Calculated properties

## Ta at the Σ9 (114)[1-10] symmetric tilt grain boundary in bcc W, one solute atom per 0.85 nm²
RPBE results
remark: the same calculation in r2SCAN missed its lab check
ΔE_seg for the most stable segregation site, bulk W substitutional reference (negative = attractive): -0.62 eV